First-principles data

## Ba2Au (I41/amd), Zn substituting for Au, 1 in 8
DFT-PBEsol results
density of electronic states g(E) within roughly 0.4 eV on either side of the Fermi level: 0.954 states/eV per atom